the reaction Pt(CH3)3Cp(g) + 8 H2O(g) → Pt(s) + 8 CO(g) + 15 H2(g); optB88-vdW//rev-vdW-DF2 (remark: this method missed its lab check, putting depositions too far uphill); reaction energy (electronic): 11.75 eV; ΔrG at 200 °C, pi = 1 bar for every gas: 0.22 eV; ΔrG at 300 °C, pi = 1 bar for every gas: -1.54 eV; ΔrG at 400 °C, pi = 1 bar for every gas: -3.33 eV
reaction NiCp2(g) + 43/2 O3(g) → Ni(s) + 10 CO2(g) + 7/2 H2(g) + 43/2 O2(g) + 3/2 H2O(g); r2SCAN+rVV10//rev-vdW-DF2 (remark: this method missed its lab check, putting depositions too far uphill); reaction energy (electronic): -83.03 eV; ΔrG at 200 °C, pi = 1 bar for every gas: -92.37 eV; ΔrG at 300 °C, pi = 1 bar for every gas: -94.29 eV; ΔrG at 400 °C, pi = 1 bar for every gas: -96.17 eV